Computed values

With RPBE ΔSCF on r²SCAN+rVV10 geometries, we obtain for a surface Ni atom (bonded to 4 Si, and to 2 C of the adsorbate; 0.3 Å above the adsorbate-free surface's top heavy atom) beside intact adsorbed thiophene on bare (010) surface of NiSi (space group Pnma, b < a and b < c) (at a coverage of 0.89/nm²) (remark: its lab check passed, but had no case like this; the thin slab distorts; the surface is metastable, as it has a lower form; its calibration, in a metal, may not carry over) a Ni 2p3/2 core-level binding energy relative to E$_{F}$ (calibrated against one experimental peak) of 853.19 eV.
Calculations on a surface Ni atom (bonded to 6 Al and 3 Ni, and to S of the adsorbate; 0.1 Å below the adsorbate-free surface's top heavy atom; one of 2 alike) beside reacted COS (split into CO (on Ni) and S (on Al and Ni)) on bare NiAl(110) (coverage 1.08 per nm²) with PBEsol ΔSCF on r²SCAN+rVV10 geometries (remark: its lab check passed, but had no case like this; other products may be lower) yield a Ni 2p3/2 core-level binding energy relative to E$_{F}$ (calibrated against one experimental peak) of 852.59 eV and a Ni 2p3/2 binding energy shift relative to the substrate peak of -0.28 eV.